Simulation summary

r²SCAN with HSE06 band edges run on ZnInGaO4 [R3m], F on O's site, site 3a at 0 0 0.36, in the growth that favours it most (remark: further charges may be stable) finished: formation energy for E_F in the middle of the band gap = -1.25 eV
r²SCAN+rVV10 run on PtIrLa4Se2 [P2/m] finished: principal component of the electric field gradient at the iridium site = -9.53 ×10²¹ V/m², Ir-site field-gradient asymmetry parameter = 0.56, Ir quadrupolar coupling magnitude = 188 MHz, highest NQR transition frequency for Ir = 98.8 MHz